Computed values

We ran HSE on a (11-20) film of SrMg₂CO (~8 Å thick, indexed on the ordered crystal's axes, outermost Sr replaced by Ba) (remark: doubtful: the step to a band edge, which was taken from another method's bands, may not hold here) and found that its CBM depth below vacuum is 2.61 eV.

We ran HSEsol on a neutral N vacancy (site 1 of 4) in orthorhombic ordered Ga₀.₂₅Al₀.₇₅N (space group Pmc2₁) (32-atom host supercell) (remark: doubtful) and found that its net spin magnetic moment per cell is 0.500 μB and its maximum atom-resolved spin moment is 0.047 μB.

We ran GGA-PBEsol on C substituting for N (next to 1 Al and 3 In) in trigonal ordered In₀.₅Al₀.₅N (space group P3m1) (C doping level: 12.5%) and found that its computed maximum gap around the Fermi energy is 0.516 eV and its computed HOMO-LUMO gap is 0.000 eV. Experiment gives In0.5Al0.5N (alloy, wurtzite, P63mc) an optical gap of 2.56 eV (film, sputtered on sapphire, degenerate n-type 10^20-10^21 cm-3, Burstein-Moss shifted).

When a sheet of NbSnSe2Te2 (space group P2/m) (1 layer) is calculated with PBE+D3(BJ), the formation energy from the elements is -0.26 eV/atom.

When Ti2NbVO8 (space group Cmm2) is calculated with r²SCAN, the DOS near EF (about ±0.4 eV) is 0.315 states/eV per atom, the spin polarisation of the electronic states near the Fermi level is 86.09 % and the maximum atom-resolved spin moment is 1.585 μB.

When a sheet of GeSb₂Se₂Te₂ is calculated with LAK (remark: doubtful), the CBM depth below vacuum is 5.38 eV.

We ran PBE+D3(BJ) on the (11-20) surface of GaAl4As5 (space group R3m) (8.1 Å film) and found that its computed VBM–CBM gap is 1.16 eV.

When the (001) facet of monoclinic La₂SO₆ (space group C2/c) (t_film = 7.9 Å) is calculated with GGA-PBEsol, the average distance from each atom to its closest neighbor is 1.830 angstrom, the extent of the slab's atomic coordinates along the surface normal is 6.470 angstrom and the smallest interatomic separation is 1.475 angstrom.

When Hf substituting for Zr in tetragonal Zr₂CrB₂ (space group P4/mbm) (substitution level 1/12) is calculated with GGA-PBE (remark: not the ground state), the energy of substitution is -0.12 eV.

When monoclinic Hg₃Mg₃Se₄S₂ (space group Cm) is calculated with GGA-PBEsol, the volumetric mass density is 5.544 g cm⁻³, the average distance from each atom to its closest neighbor is 2.523 angstrom, the length of lattice vector a is 7.318 angstrom, the b lattice parameter is 12.68 angstrom, the c lattice constant is 6.807 angstrom and the conventional-cell β is 90.01 degrees.

When orthorhombic ordered Cs₀.₅Rb₀.₅O (space group Imm2) is calculated with GGA-PBEsol, the computed maximum gap around the Fermi energy is 1.732 eV and the computed HOMO-LUMO gap is 1.732 eV.

We ran PBE+D3(BJ) on monoclinic WReS₂Se₂ (space group Pm) and found that its cell volume per atom is 18.4 Å3/atom.